Simulation summary

We ran WC on Sc5Co2Te (Fmmm) and found that its electronic density of states near the Fermi level (within about 0.4 eV) is 0.985 states/eV per atom.